First-principles data

- F1 O5 Rb1 Ta1 V1 (No. 9): DFT (r2SCAN) E_form -2.8 eV/atom
- As4 Br2 Cl4 F7 K3 O1 (No. 1): hybrid DFT (HSE06) cell volume per atom 26 Å^3/atom